First-principles data

crystal	symmetry	case	functional	calculated energy gap [eV]	experimental value
Al5Ga3O12	P-1	spin polarization neglected	r2SCANh	6.28	-
IrBi2Te5	P-1	-	r2SCAN+rVV10	0.00	-
Al3SbO6	Cmc2_1	-	r2SCAN+rVV10	3.50	-
VMg3O4	Cmmm	-	DFT-HSE06	3.12	-
TiAlScO5	Cmc2_1	-	DFT-r2SCAN	3.59	-
Mg3As2	Ia-3	-	DD-RSH-CAM with spin-orbit coupling	2.22	band gap 2.6 eV (cubic)
TiBaAs2	C2/c	-	DFT-r2SCAN	0.00	-
Ti2MnNiN4	Pc	-	DFT-r2SCAN	0.47	-